Simulation summary

At the r²SCAN+rVV10 level, Lu in place of Al at the 180° domain wall on (10-10) in wurtzite AlN (the zigzag inversion boundary IDB*, charge 0, one defect per 185 Å² of wall) (remark: not checked against measurements) shows a defect–domain-wall binding energy (positive = attractive) of 0.046 eV and a magnitude of the energy change of the defect from one domain to the other of 0.000 eV.
According to LDA on r²SCAN+rVV10 geometries, interstitial O at the 180° DW on (100) in polar o-Hf0.5Zr0.5O2 (Pca21) (tetragonal pattern reversed, polar layers in register, cation planes alternating along c, charge -2, defect at (0, 0, 0.5) in the non-polar parent cell, one defect per 51 Å² of wall) (remark: not checked against measurements; the extra O can hold its layer partly reversed; the wall slides freely from some places; uncorrected for its images' field, which can attract the wall) has a defect–domain-wall binding energy (positive = attractive) of 0.391 eV.
According to r²SCAN on r²SCAN+rVV10 geometries, the N-on-O substitution at the (101) wall between head-to-tail 90° domains in tetragonal PbTiO3 (defect coordinates (0.5, 0.5, 0) referred to the nonpolar parent cell, charge q = -1, wall coverage of one defect per 89 Å²) (remark: not checked against measurements; the periodic cell distorts the wall's potential step; uncorrected for its images' field, which can attract the wall) has a defect–domain-wall binding energy (positive = attractive) of 0.009 eV and a magnitude of the energy change of the defect from one domain to the other of 0.049 eV.
At the HSE06 on r²SCAN+rVV10 geometries level, substitutional Cr on the Ga site at the 180° domain wall lying in the (10-10) plane of wurtzite GaN (zigzag inversion domain boundary (IDB*), charge state q = 0, one defect per 99 Å² of wall) (remark: not checked against measurements) shows a defect–domain-wall binding energy (positive = attractive) of 0.269 eV and a magnitude of the energy change of the defect from one domain to the other of 0.000 eV.
At the r²SCAN on r²SCAN+rVV10 geometries level, a vacant O site at the 180° domain wall lying in the (010) plane of the polar o-phase (Pca2₁) of HfO2 (with the tetragonal pattern reversed and the polar layers in register, which is locally Pbca, at -2% biaxial strain across the polar axis, charge 0, defect at (0.25, 0.75, 0.25) of the non-polar parent's cell, 3-fold O site, one defect per 52 Å² of wall) (remark: not checked against measurements) shows a defect–domain-wall binding energy (positive = attractive) of 0.018 eV and a magnitude of the energy change of the defect from one domain to the other of 0.000 eV.